First-principles data

amorphous InGaZnO4 of low density (5.53 g/cm³), Zn atom (bonded to 4 O; 3.89 Å from the defect) at interstitial H (charge -1; as H on metal; nearest metals Zn at 1.6 Å, Zn at 1.7 Å, In at 3.2 Å, In at 3.4 Å and Zn at 3.4 Å) by LAK on r2SCAN geometries (remark: such values missed their lab check; a learned potential made the glass; usually not the lowest form at this charge) → quadrupole coupling C_Q of ⁶⁷Zn -27.2 MHz